We ran r2SCAN+D3(BJ) on a nanosheet of ordered HfSe1.5Te0.5 in Pm, No. 6 (1 layer) and found that its CBM depth below vacuum is 4.88 eV.

We ran vdW-DF-cx on a nanosheet of Pd2S3 in Pmmn, No. 59 (1 layer) and found that its CBM depth below vacuum is 4.57 eV.

We ran DFT-HSE06 on the yttrium tantalate (100) surface in Pmn21, No. 31 (10.6 Å film) (remark: doubtful: the cells may differ in a second way, such as a distortion that only some of them made, so their differences needn't come from the stated change) and found that its CBM depth below vacuum is 2.51 eV.

When the ordered CdSe0.8Te0.2 (100) surface in I-4, No. 82 (14.6 Å film) is calculated with DFT-HSE06, the CBM depth below vacuum is 4.55 eV.

When the (11-20) surface of BaSnO3 in R-3 (8.5 Å film) is calculated with AM05, the CBM depth below vacuum is 2.52 eV. As measured, BaSnO3 (Pm-3m) has an electron affinity of 3.91 eV.

When the TlSe-type thallium indium ditelluride (101) surface (8.1 Å film) is calculated with rev-vdW-DF2, the CBM depth below vacuum is 4.12 eV.

When a sheet of VTeSe4 in C2/m (2 layers) is calculated with HSEsol (remark: doubtful), the CBM depth below vacuum is 5.53 eV.

We ran DFT-PBEsol on the SrSnS2 (110) surface in Pmn21, No. 31 (11.7 Å film) and found that its CBM depth below vacuum is 2.69 eV.

When a nanosheet of ZnPS3 is calculated with DFT-PBEsol, the CBM depth below vacuum is 3.44 eV.

We ran BLYP on the ZrHgS2 (11-20) surface in R-3m, No. 166 (3.6 Å film) and found that its CBM depth below vacuum is 4.09 eV.

We ran rev-vdW-DF2 on a nanosheet of Hf2ZrS4Te2 in C2/m, No. 12 (1 layer) and found that its CBM depth below vacuum is 5.02 eV.

When a nanosheet of SnAu2F8 in P-1, No. 2 (1 layer) is calculated with vdW-DF-cx, the CBM depth below vacuum is 7.29 eV.

When a nanosheet of HfSn2Se6 in R-3, No. 148 (1 layer) is calculated with r2SCAN+D3(BJ), the CBM depth below vacuum is 5.71 eV.

We ran mTASK on the Pb5S2SeTe2 (010) surface in Imm2, No. 44 (6.2 Å film) and found that its CBM depth below vacuum is 1.89 eV.

We ran rVV10 on a nanosheet of cadmium bromide in R-3m, No. 166 (3 layers) and found that its CBM depth below vacuum is 4.70 eV.

We ran MVS on the K2PbSSe (010) surface in P21/m, No. 11 (8.6 Å film) and found that its CBM depth below vacuum is 1.24 eV.

When a (010) film of MgTe (about 14 Å thick) is calculated with DFT-PBEsol, the CBM depth below vacuum is 3.41 eV.

We ran DFT-PBEsol on the (010) surface of Rb2SnZn2Te4 in C2/m (8.9 Å film) and found that its CBM depth below vacuum is 2.96 eV.

When the potassium chromium disulfide (10-10) surface in P-3m1, No. 164 (12.4 Å film) is calculated with DFT-PBEsol, the CBM depth below vacuum is 3.04 eV.

When the (010) surface of SnO in P212121 (13.6 Å film) is calculated with DFT-HSE06, the CBM depth below vacuum is 3.34 eV. When SnO (P4/nmm) is measured, the electron affinity is 3.8 eV (printed film about 4 nm thick, UPS).

When the thenardite-type cadmium orthosilicate (001) surface (8.9 Å film) is calculated with DFT-PBEsol, the CBM depth below vacuum is 5.44 eV.

We ran DFT-HSE06 on the Sr3Cr2O8 (100) surface in C2, No. 5 (4.3 Å film) and found that its CBM depth below vacuum is 2.08 eV.

When the ordered Sc0.5In0.5N (11-20) surface in P3m1, No. 156 (3.6 Å film) is calculated with DFT-HSE06, the CBM depth below vacuum is 2.75 eV.

We ran DFT-r2SCAN on a neutral Cl-site vacancy (VCl) (next to 1 Cd and 2 Mg) in a sheet of MgCd2Cl6 (27-atom cell) (remark: doubtful) and found that its CBM depth below vacuum is 4.27 eV.

When O on the N site (ON) in a sheet of AlB2N3 (8.33% O) is calculated with r2SCAN+D3(BJ)-ATM, the CBM depth below vacuum is 2.01 eV.

When the AgAuTe (001) surface in C2/m, No. 12 (5.6 Å film) is calculated with DFT-r2SCAN, the CBM depth below vacuum is 4.60 eV.

We ran DFT (LDA) on the (001) surface of MnSe2O5 in C2/c (12.7 Å film) and found that its CBM depth below vacuum is 3.42 eV.

When the melilite-type Be2Pr2GeO7 (100) surface (3.8 Å film) is calculated with PBEsol+U+SOC (remark: not the ground state), the CBM depth below vacuum is 1.97 eV.

We ran DFT-r2SCAN on the (010) surface of GaAl2Sb3 in Cc (19.5 Å film) and found that its CBM depth below vacuum is 4.06 eV.

We ran DFT-HSE06 on the SrMgSi (100) surface in Pnma, No. 62 (15.5 Å film) and found that its CBM depth below vacuum is 4.13 eV.

We ran DFT-PBEsol on the (010) surface of MnSbS2Cl in Pnma (3.8 Å film) (remark: not the ground state) and found that its CBM depth below vacuum is 4.32 eV.

We ran DFT-PBEsol on the calcium nitride (11-20) surface in P-3m1, No. 164 (7.7 Å film) and found that its CBM depth below vacuum is 2.13 eV.